r²SCAN gives cubic NaWO₃ (sodium tungsten oxide) (#204) a phonon-limited resistivity at room temperature along the most conductive direction (r2SCAN) of 7.73 μΩ-cm, a ρ_max/ρ_min over crystal directions in r2SCAN of 1, a ρph(77 K) from Ziman's formula with r2SCAN of 0.49 μΩ-cm, a temperature coefficient of the phonon-limited resistivity at room temperature in r2SCAN of 0.516 % per K, a Drude relaxation time at room temperature (r2SCAN) of 22.2 fs and a r2SCAN plasma frequency of 5.34 eV. r²SCAN gives tetragonal LaNiGeH (#129) a phonon-limited resistivity at room temperature along the most conductive direction (r2SCAN) of 37.86 μΩ-cm. r²SCAN predicts that tetragonal Hf₂GeSiTe₂ (#115) has a phonon-limited resistivity at room temperature along the most conductive direction (r2SCAN) of 11.32 μΩ-cm, a ρ_max/ρ_min over crystal directions in r2SCAN of 18.00, a ρph(77 K) from Ziman's formula with r2SCAN of 2.13 μΩ-cm, a temperature coefficient of the phonon-limited resistivity at room temperature in r2SCAN of 0.38 % per K, a Drude relaxation time at room temperature (r2SCAN) of 22.6 fs and a r2SCAN plasma frequency of 3.62 eV. r²SCAN predicts that cubic intermetallic NbTc (#221) has a phonon-limited resistivity at room temperature along the most conductive direction (r2SCAN) of 4.25 μΩ-cm, a ρ_max/ρ_min over crystal directions in r2SCAN of 1, a ρph(77 K) from Ziman's formula with r2SCAN of 0.45 μΩ-cm, a temperature coefficient of the phonon-limited resistivity at room temperature in r2SCAN of 0.38 % per K, a Drude relaxation time at room temperature (r2SCAN) of 32.3 fs and a r2SCAN plasma frequency of 5.97 eV. r²SCAN gives NiAs-type PtSb (P63/mmc) a phonon-limited resistivity at room temperature along the most conductive direction (r2SCAN) of 17.15 μΩ-cm, a ρ_max/ρ_min over crystal directions in r2SCAN of 1.23, a ρph(77 K) from Ziman's formula with r2SCAN of 3.98 μΩ-cm, a temperature coefficient of the phonon-limited resistivity at room temperature in r2SCAN of 0.34 % per K, a Drude relaxation time at room temperature (r2SCAN) of 6.3 fs and a r2SCAN plasma frequency of 6.51 eV. r²SCAN predicts that Y3H2S2 (R-3m) has a phonon-limited resistivity at room temperature along the most conductive direction (r2SCAN) of 19.35 μΩ-cm, a ρ_max/ρ_min over crystal directions in r2SCAN of 2.13, a ρph(77 K) from Ziman's formula with r2SCAN of 4.66 μΩ-cm, a temperature coefficient of the phonon-limited resistivity at room temperature in r2SCAN of 0.37 % per K, an electron momentum relaxation time at room temperature (Drude model) of 8.1 fs and a r2SCAN plasma frequency of 4.49 eV. r²SCAN gives LaPt2Be2C (I4/mmm) a phonon-limited resistivity at room temperature along the most conductive direction (r2SCAN) of 5.77 μΩ-cm, a ρ_max/ρ_min over crystal directions in r2SCAN of 7.52, a ρph(77 K) from Ziman's formula with r2SCAN of 1.25 μΩ-cm, a temperature coefficient of the phonon-limited resistivity at room temperature in r2SCAN of 0.399 % per K, a Drude relaxation time at room temperature (r2SCAN) of 24.1 fs and a r2SCAN plasma frequency of 5.00 eV. r²SCAN gives TiSiAs (P4/nmm) a phonon-limited resistivity at room temperature along the most conductive direction (r2SCAN) of 16.44 μΩ-cm, a ρ_max/ρ_min over crystal directions in r2SCAN of 4.66, a Ziman resistivity ρe-ph at T = 77 K of 2.58 μΩ-cm, a temperature coefficient of the phonon-limited resistivity at room temperature in r2SCAN of 0.389 % per K, a Drude relaxation time at room temperature (r2SCAN) of 10.1 fs and a r2SCAN plasma frequency of 4.66 eV. r²SCAN predicts that tetragonal LiCuP (lithium copper phosphide) (#129) has a phonon-limited resistivity at room temperature along the most conductive direction (r2SCAN) of 10.42 μΩ-cm. r²SCAN predicts that cubic Ac₃InN (actinium indium nitride) (#221) has a phonon-limited resistivity at room temperature along the most conductive direction (r2SCAN) of 40.46 μΩ-cm, a ρ_max/ρ_min over crystal directions in r2SCAN of 1, a ρph(77 K) from Ziman's formula with r2SCAN of 7.38 μΩ-cm, a temperature coefficient of the phonon-limited resistivity at room temperature in r2SCAN of 0.361 % per K, a Drude relaxation time at room temperature (r2SCAN) of 12.5 fs and a r2SCAN plasma frequency of 3.12 eV. r²SCAN gives tetragonal intermetallic MgPt (#123) a phonon-limited resistivity at room temperature along the most conductive direction (r2SCAN) of 2.11 μΩ-cm, a ρ_max/ρ_min over crystal directions in r2SCAN of 1.35, a ρph(77 K) from Ziman's formula with r2SCAN of 0.48 μΩ-cm, a temperature coefficient of the phonon-limited resistivity at room temperature in r2SCAN of 0.357 % per K, a Drude relaxation time at room temperature (r2SCAN) of 36.0 fs and a r2SCAN plasma frequency of 7.30 eV. r²SCAN predicts that hexagonal YbZnGe (ytterbium zinc germanide) (#186) has a phonon-limited resistivity at room temperature along the most conductive direction (r2SCAN) of 18.24 μΩ-cm, a ρ_max/ρ_min over crystal directions in r2SCAN of 2.32, a ρph(77 K) from Ziman's formula with r2SCAN of 4.32 μΩ-cm, a temperature coefficient of the phonon-limited resistivity at room temperature in r2SCAN of 0.35 % per K, a Drude relaxation time at room temperature (r2SCAN) of 34.2 fs and a r2SCAN plasma frequency of 2.52 eV.